Calculated properties

With DFT-PBEsol, we obtain for rock-salt MgO (+2.25% shear deformation between [001] and [110]) a shear modulus (Hill average) of 124.7 GPa, a Young's modulus (Hill average) of 296.0 GPa, an energy relative to the unstrained cell of 2.129 meV/atom, a shear stress of 3.244 GPa and a Poisson's ratio (Hill average) of 0.187. In the lab, unstrained MgO (Fm-3m) shows a Poisson's ratio of 0.18 (298 K). In the lab, unstrained MgO (cubic, Fm-3m) shows a Young's modulus of 320 GPa. In the lab, unstrained MgO (periclase, Fm-3m) shows a shear modulus of 129.4 GPa (298 K, Voigt-Reuss-Hill average). With PET-OMAD-S (machine-learned potential), we obtain for rock-salt SrS in Fm-3m a shear modulus (Hill average) of 32.16 GPa, a Young's modulus (Hill average) of 79.83 GPa, an elastic constant C11 of 117.0 GPa, an elastic constant C12 of 18.60 GPa, an elastic constant C44 of 24.03 GPa and a highest zone-centre vibration of the computed cell of 216.3 cm⁻¹.